{"formula": "amorphous Fe70B24Co6", "xc": "DFT-r2SCAN", "remark": "a learned potential made the glass", "harmonic heat capacity (500 K) [J/(g K)]": 0.515, "harmonic heat capacity (600 K) [J/(g K)]": 0.526}
{"formula": "a-W70Ti11Si19 (at.%)", "xc": "DFT-r2SCAN", "remark": "a learned potential made the glass; some cells are partly ordered", "harmonic heat capacity (500 K) [J/(g K)]": 0.174, "harmonic heat capacity (600 K) [J/(g K)]": 0.175}